DFT results

antimony dioxide (Pna2₁, #33), p-type carriers by r²SCAN with spin–orbit coupling → Seebeck coefficient at 600 K and a carrier concentration of 1e+18 cm⁻³ 745 μV K⁻¹, Seebeck coefficient at 600 K and a carrier concentration of 1e+19 cm⁻³ 547 μV K⁻¹, Seebeck coefficient at 600 K and a carrier concentration of 1e+20 cm⁻³ 350 μV K⁻¹, Seebeck coefficient at 600 K and a carrier concentration of 1e+21 cm⁻³ 164 μV K⁻¹